First-principles data

With r2SCAN ΔSCF on r2SCAN+rVV10 geometries, we obtain for a C atom (bonded to 3 H and C; one of 3 alike) of intact adsorbed (2,4-dimethylpentadienyl)(ethylcyclopentadienyl)ruthenium on Ru(0001) with one hcp-bound O atom per four top-layer Ru atoms (2×2 periodicity) (surface coverage 0.99 nm⁻²) (remark: not checked against measurements) an initial-state part of the C 1s shift (relative to C bonded to 3 H and C in gaseous Ru(EtCp)(dmpd), C-C 1.50 Å, after adding the adsorbate-free surface's work function) of 1.55 eV.
Calculations on a C atom (bonded to H, 2 C and Hf; one of 10 alike) of intact adsorbed HfCp2Cl2 on clean TiN(100) (surface coverage 0.86 nm⁻²) with r2SCAN ΔSCF on r2SCAN+rVV10 geometries (remark: not checked against measurements) yield an initial-state part of the C 1s shift (relative to C bonded to H, 2 C and Hf in gaseous HfCp2Cl2, after adding the adsorbate-free surface's work function) of -0.05 eV.